According to r2SCAN, CaFeH3 in Pm-3m has a net magnetic moment μ of 0.20 μB per atom.
According to HSE06, Bi₄O₄SeCl₂ in I4/mmm has a net magnetic moment μ of 0.00 μB per atom.
At the r²SCAN+rVV10 level, BiAgOS in P4/nmm shows a net magnetic moment μ of 0.00 μB per atom.
According to r²SCAN+rVV10, Pt3Hf2SnS12 in C2/m has a net magnetic moment μ of 0.00 μB per atom.
According to r²SCAN+rVV10, NbTe₃I in P1̄ has a net magnetic moment μ of 0.00 μB per atom.
According to r²SCAN+rVV10, Sr4BiSbTe in I212121 has a net magnetic moment μ of 0.00 μB per atom.
According to r2SCAN, Sn₄RuK₄ in P4/mcc has a net magnetic moment μ of 0.00 μB per atom.
At the r2SCAN level, Bi₃KRb₂O₉ in P4/mmm shows a net magnetic moment μ of 0.00 μB per atom.
At the r²SCAN+rVV10 level, ZnLi₂Te₂ in Fdd2 shows a net magnetic moment μ of 0.00 μB per atom.
According to r2SCAN, Zn₂CuNi₂Lu in Cmmm has a net magnetic moment μ of 0.00 μB per atom.
According to r2SCAN, PdTe in R3m has a net magnetic moment μ of 0.00 μB per atom.
At the HSE06 level, TaBO4 in I41/a shows a net magnetic moment μ of 0.00 μB per atom.
At the r2SCAN level, Ti₅La₂O₁₃ in Pba2 shows a net magnetic moment μ of 0.00 μB per atom.
At the r²SCAN+rVV10 level, AcNaO₂ in P2₁/c shows a net magnetic moment μ of 0.00 μB per atom.
At the HSE06+D3 level, ZnCdTe₂ in I4̄2d shows a net magnetic moment μ of 0.00 μB per atom.
According to r2SCAN, Ni₄FeTa₂ in C2/m has a net magnetic moment μ of 0.24 μB per atom.
According to r2SCAN, scheelite-type LuLiF₄ has a net magnetic moment μ of 0.00 μB per atom.
According to PBEsol, Fe7Ga4Al20 in Pm-3 has a net magnetic moment μ of 0.00 μB per atom.
According to r²SCAN+rVV10, HfOS in P6₃mc has a net magnetic moment μ of 0.00 μB per atom.
According to r2SCAN, Al₂Mg in P6₃/mmc has a net magnetic moment μ of 0.00 μB per atom.
According to r2SCAN, Pr(SH)2Br in P21/m (remark: 4f moments left out) has a net magnetic moment μ of 0.00 μB per atom.
At the r2SCAN level, PtCo₃ in I4/mmm shows a net magnetic moment μ of 1.56 μB per atom.
According to r2SCAN, KNa5(PO4)2 in P21 has a net magnetic moment μ of 0.00 μB per atom.
At the r2SCAN level, Al₄W₂La in I4/mmm shows a net magnetic moment μ of 0.00 μB per atom.
At the r2SCAN level, NbAgO₃ in C2/m shows a net magnetic moment μ of 0.00 μB per atom.
At the r²SCAN+rVV10 level, Al₂ZnGeSb₄ in P222₁ shows a net magnetic moment μ of 0.00 μB per atom.
According to r2SCAN, hexagonal Y₂O₂S in P3̄m1 has a net magnetic moment μ of 0.00 μB per atom.
According to r2SCAN, FeWN2 in P63/mmc has a net magnetic moment μ of 1.00 μB per atom.
At the r²SCAN+rVV10 level, SnZnN₂ in P4̄m2 shows a net magnetic moment μ of 0.00 μB per atom.
At the r2SCAN level, ThAg₄La₂Tl₂Te₈ in C2/m shows a net magnetic moment μ of 0.00 μB per atom.
At the r2SCAN level, MgB₂C in Cmmm shows a net magnetic moment μ of 0.00 μB per atom.
According to r²SCAN+rVV10, Bi₅Y₆Te₇ in Pmm2 has a net magnetic moment μ of 0.00 μB per atom.